Simulation summary

compound & symmetry & case & theory & remark & energy given off on taking up N2 by the RPA [eV per molecule] \\
\hline
Li2Au5Al intermetallic & Pbam & - & the RPA on a reaction (on r2SCAN's orbitals) & - & 4.67 \\
CuCa2Ge2As & P3m1 & reaction: uptake_N2 & the RPA on a reaction (on r2SCAN's orbitals, with some energies from r2SCAN) & from its rivals & 1.68 \\
Zr2Ir3Pt3 intermetallic & P63/mmc & reaction: uptake_N2 & the RPA on a reaction (on r2SCAN's orbitals, with some energies from r2SCAN) & from its rivals & 0.96 \\
manganese cobalt arsenide MnCoAs & P4/nmm & reaction: uptake_N2 & the RPA on a reaction (on r2SCAN's orbitals) & - & 0.75 \\